r²SCAN gives RbNpMoO6 in No. 12 a formation energy from the elements of -2.56 eV per atom.
r²SCAN gives Y4Pt3Cu in Pmm2 a formation energy from the elements of -1.09 eV per atom.
r²SCAN gives CaAu2Sn in No. 225 a formation energy from the elements of -0.59 eV per atom.
r²SCAN gives BaMg2Si2 in No. 129 a formation energy from the elements of -0.38 eV per atom.